[r2SCAN+rVV10] Rh2SiTe2 in C2/m: heat of formation = -0.5 eV per atom